Computed values

When dissolved Pd in Si<sub>2</sub>W in I4/mmm (chemical-potential range limited by precipitation of the pure elements or by vacancies forming spontaneously, without other compounds as competing phases) is calculated with r2SCAN meta-GGA (remark: this method missed its lab check; may not be converged with the cell's size; this route is in doubt), the equilibrium activation energy of diffusion by W vacancies, from its most stable site (W-rich) is 10.44 eV, the equilibrium activation energy of diffusion by Si vacancies, from its most stable site (W-rich) is 2.49 eV, the equilibrium activation energy of diffusion by W vacancies, from its most stable site (Si-rich) is 8.89 eV and the equilibrium activation energy of diffusion by Si vacancies, from its most stable site (Si-rich) is 3.74 eV.
When the complex formed by a Li dopant on a Zn site and a N dopant on a Se site in SeZn (charge -1, C3v symmetry, local vibrational mode: the highest of 3, 2-fold degenerate) is calculated with HSE06 at r2SCAN's lattice (remark: the cell may be too small), the harmonic wavenumber (64-site cell, one k-point) is 525 cm-1.
When the Ti-B pair (Ti on Ru's site and interstitial B) in Ru in P6<sub>3</sub>/mmc (separated by 3.57 Å, 2 host atoms adjacent to both, 6 Ru around B, 96-site supercell) is calculated with PBEsol on rescaled r2SCAN geometries (remark: not checked against measurements), the binding energy (positive if they attract) is 0.087 eV.
When an O atom (of a hydroxyl; neighbours In at 2.13 Å (which has 6 O), In at 2.24 Å (6 O); H at 0.975 Å; 0.98 Å from the defect) at interstitial H (charge +1; as a hydroxyl; nearest metals In at 2.6 Å, In at 2.6 Å, In at 2.8 Å, Zn at 2.9 Å and Zn at 3.1 Å) in amorphous In-Zn-O with In:Zn = 1:1 is calculated with LAK ΔSCF on r2SCAN geometries (remark: a learned potential made the glass; without the cell's charged background, about 0.2 eV higher per unit of positive charge), the core-level O 1s binding-energy shift (relative to its element's mean in the defect-free film) is 1.66 eV.
We ran DFT (PBEsol) on the band of the Si-O stretch of OH bonded to Si (mixed with the bend of OH bonded to Si; antisymmetric Si-O stretch of OH bonded to Si; 5 modes per cell) at the reacting site before the step Si-O-H* + HfCl4 → Si-O-HfCl3* + HCl (earlier: SiCl4 binds at O-H and loses Cl as HCl, then H2O replaces the grafted group's Cl with OH, releasing HCl (three times)) on α-cristobalite SiO2(101) with 4.9 single silanols per nm² (1.6 nm² cell) and found that its mean length of the stretching bonds is 1.640 Å.
When H<sub>2</sub>* → 2 H* on aluminum-terminated RuAl(100) precovered with 22.3 oxygen atoms per square nanometre (1.07 nm² of surface per periodic cell) is calculated with RPBE//rev-vdW-DF2 (remark: not checked against measurements; the surface itself rearranges; may include a further rebuilding of the surface), the reaction energy (each species adsorbed separately) is 0.35 eV.
When Re3 cluster on freestanding monolayer MoS<sub>2</sub> with one in 16 top S atoms missing (minimum-energy configuration found, non-reacted with the surface) is calculated with DFT (PBEsol) (remark: the same calculation in r2SCAN+rVV10 missed its lab check; rests on an intact structure that is metastable against reacting with the surface; the flat form isn't level), the energy per atom relative to the bulk metal is 3.20 eV and the binding energy per atom against free atoms (positive if bound) is 5.58 eV.
When cleavage through a sheet of Al on Mo sites in the (100) plane of Mo in Im-3m (2.52 Al per nm² or 1 per 4 primitive cells of the plane, neutral cell, cut between atomic planes 1.58 Å apart, with Al on the relaxed surface after cleaving) is calculated with r2SCAN meta-GGA (remark: r2SCAN probably overstates the clean faces' magnetism), the work function (of the face with Al) is 3.79 eV.
We ran r2SCAN meta-GGA on an In atom (with a share of the trapped electrons; neighbours O at 2.07, 2.26, 2.37 and 2.56 Å; nearest metal In at 2.82 Å; 3.34 Å from the defect) at interstitial H (charge -1; as a hydroxyl; nearest metals In at 2.6 Å, Ga at 2.7 Å, In at 2.8 Å, Ga at 2.8 Å and In at 2.8 Å) in amorphous InGaZnO_x (In/Ga/Zn molar ratio 2/2/1) (remark: such values missed their lab check, which had only other elements; a learned potential made the glass; metals trap two of the electrons, and in HSE06 such forms are almost never as stable as charge +1; includes a lasting rearrangement of the glass) and found that its quadrupole coupling C_Q of ¹¹⁵In is -408 MHz and its field-gradient asymmetry η is 0.56.
When a Ga atom (with a share of the trapped electrons; neighbours O at 1.87, 1.89 and 1.92 Å; nearest metal Zn at 2.35 Å; 3.46 Å from the defect) at interstitial H (charge -1; as a hydroxyl; nearest metals Zn at 2.6 Å, In at 2.7 Å, Ga at 3.4 Å, Ga at 3.5 Å and Zn at 3.6 Å) in low-density a-InGaZnO<sub>4</sub> model with ρ = 5.24 g·cm⁻³ is calculated with HSE06 on r2SCAN geometries (remark: such values missed their lab check; a learned potential made the glass; metals trap two of the electrons, and in HSE06 such forms are almost never as stable as charge +1; includes a lasting rearrangement of the glass; the sign means little, as η is near 1), the quadrupole coupling C_Q of ⁷¹Ga is -26.1 MHz and the field-gradient asymmetry η is 0.96.
We ran r2SCAN meta-GGA on the complex formed by an Al dopant on an In site and a Mo dopant on an In site in bixbyite In<sub>2</sub>O<sub>3</sub> (charge state +3, C1 symmetry) (remark: the structure may be metastable in r2SCAN; further local modes may be missing) and found that its bond length Al-O (the shortest at the defect) is 1.860 Å and its net spin moment is 0 μB.
When La on Hf's site next to W on Hf's site in monoclinic HfO2 in P21/c (charge 0, spin 1/2, about C1 symmetry, nucleus: O with 1 W at 2.08 Å and 3 Hf at 2.18 to 2.29 Å, 2.08 Å from the atom with the most spin) is calculated with PBEsol on HSE06 geometries, the isotropic ¹⁷O hyperfine coupling a is 0.46 MHz, the axial ¹⁷O hyperfine coupling b (A∥ = a + 2b) is -4.27 MHz, the quadrupole coupling eQVzz/h of ¹⁷O is -2.16 MHz and the net spin on the atom (in its Voronoi cell) is 0.035 electrons.